Within DFT (PBEsol), MgSnBi2 (space group I-42d, no. 122) is found to have a formation energy of 0.03 eV/atom.
Se2I (space group C2/m, no. 12) was studied in rev-vdW-DF2, where its formation energy equals -0.11 eV/atom.
Cs2Rb2HgSb2 (space group R-3m, no. 166) was studied in DFT-LDA, where its formation energy equals -0.54 eV/atom.
TaSi5CGe5 (space group P3m1, no. 156) was studied in PET-OMat-S (machine-learned potential), where its formation energy equals 0.38 eV/atom.